DFT results

| crystal | space group | system | theory | remark | result |
|---|---|---|---|---|---|
| PbAl2TiO6 | R32 | external pressure of 6 GPa | r²SCAN+rVV10 | - | hole effective mass mh* harmonically averaged over directions 1.369 m0 |
| B6N5P | Cm | biaxially strained by +1.2% in the (001) plane | PBE | - | hole effective mass mh* harmonically averaged over directions 0.355 m0; strain energy 4.263 meV/atom; mean in-plane normal stress in the tension-positive convention 8.440 GPa |
| YLuO3 | R-3c | - | PBE | - | hole effective mass mh* harmonically averaged over directions 0.785 m0 |
| SnSi2O6 | C222 | at the lattice parameters of GeSi2O6 | r²SCAN | doubtful | hole effective mass mh* harmonically averaged over directions 2.042 m0 |
| Y3Si6N11 | P4bm | external pressure of 1.5 GPa | GFN1-xTB (tight binding) | doubtful | hole effective mass mh* harmonically averaged over directions 3.584 m0 |
| tetragonal BaO2 | I4/mmm | - | LAK | doubtful | hole effective mass mh* harmonically averaged over directions 2.933 m0 |
| TaNbSe5 | Cm | - | LDA | - | hole effective mass mh* harmonically averaged over directions 1.115 m0 |
| ScNbO4 | P-4m2 | - | PBEsol | - | hole effective mass mh* harmonically averaged over directions 1.335 m0 |